At the RPBE on rescaled r2SCAN geometries level, the Cu-C pair (Cu on Mo's site and interstitial C) in Mo (space group Im-3m) (108-site supercell) (remark: not checked against measurements; the interaction reaches far, so further shells and periodic images may matter; only an order of magnitude, with no vibrational entropy) shows a log10 of the equilibrium pairing constant (the pairs' concentration over the product of the lone atoms', all per host atom, in dilute solution at 100 °C) of 8.8 and a log10 of the equilibrium pairing constant (the pairs' concentration over the product of the lone atoms', all per host atom, in dilute solution at 400 °C) of 5.0.